formula	symmetry	method	calculated band gap [eV]
RbK3I4	Cmmm	HSE06	4.84
CCl3F3Si	C2/m	B3PW91	8.24